First-principles data

Formula	Case	Theory	Remark	Result
amorphous SiO2 with 4.1 OH per nm²	reaction O-H* + SiCl4 → O-SiCl3* + HCl (first ligand exchange), 1.45 nm² cell	ωB97M-V//r2SCAN+rVV10 with a CCSD(T) cluster correction	r2SCAN+rVV10 missed its lab check on barriers; one patch of a glass that a learned potential made	activation barrier relative to the adsorbed state 1.27 eV; apparent activation energy (TS relative to the separated reactants) 0.64 eV; ΔE‡_rev (adsorbed products) 1.36 eV; energetic span of the reaction path, desorption included (largest rise from any state to a later one) 1.27 eV
Si(100)-p(2×2) (clean, buckled dimers)	S atom (in SH; bonded to H, and to Si of the surface) of reacted H2S (split into SH (on Si) and H (on Si)), adsorption density 0.85 nm⁻²	HSE06 ΔSCF on r2SCAN+rVV10 geometries	not checked against measurements; other products may be lower	S 2p3/2 binding energy shift relative to S bonded to 2 H in gas-phase H2S -3.08 eV